Simulation summary

crystal  space group  case  theory  volume [Å³/atom]
LiGaCl₄ (lithium tetrachlorogallate)  C2/m, #12  ε_[010] = -3%, uniaxial  PBE+D3(BJ)  20.7